| Compound | Symmetry | Theory | Calculated VBM–CBM gap [eV] | measured |
|---|---|---|---|---|
| wurtzite ZnSe | P63mc | HSE06@PBE | 2.15 | band gap = 2.8 eV (wurtzite, 0 K, direct) |